At the DFT-LDA level, A15 V3Ge (Pm-3n, no. 223) (remark: doubtful: it includes the strain energy of another functional's geometry) shows an E_form of -0.4 eV per atom. Measurements on it find a formation enthalpy of -141.2 kJ/mol (cubic, 298 K).
At the SevenNet-l3i5 (machine-learned potential) level, Y2STeH2 (P-3m1) shows an E_form of -1.3 eV per atom.
At the PET-OMat-S (machine-learned potential) level, trigonal SnCdS2 (P-3m1, no. 164) shows an E_form of -0.4 eV per atom.
At the HSE06 hybrid DFT level, monoclinic W3Ta2NbAl2 (Pm, no. 6) shows an E_form of -0.1 eV per atom.
According to DFT-LDA, trigonal HfRuI6 (P-31m, no. 162) has an E_form of -1.0 eV per atom.
At the DFT-LDA level, Al5NAs2Sb2 (R3m) (remark: doubtful: it includes the strain energy of another functional's geometry) shows an E_form of -0.3 eV per atom.
According to RPA@r2SCAN, tetragonal Mo2Au (I4/mmm, no. 139) has an E_form of 0.3 eV per atom.
According to HSE06 hybrid DFT, Ag2NiSn (P4/nmm) (remark: doubtful: it relaxed to a cell whose proportions differ from the given one's by over 8%) has an E_form of 0.0 eV per atom.
According to r2SCAN-L, tetragonal WRu2Ga (P4/mmm, no. 123) has an E_form of -0.2 eV per atom.
At the MS0 level, monoclinic Hg3STe2 (C2, no. 5) (ordered, space group C2, 48% unlike pairs) (remark: doubtful: it includes the strain energy of another functional's geometry) shows an E_form of -0.2 eV per atom.
According to TPSS, trigonal TlNiGaF6 (P312, no. 149) (remark: doubtful: it includes the strain energy of another functional's geometry) has an E_form of -2.2 eV per atom.
At the rMS-RPBEl level, orthorhombic TaMoO5 (Pmma, no. 51) (remark: doubtful: it includes the strain energy of another functional's geometry) shows an E_form of -2.1 eV per atom.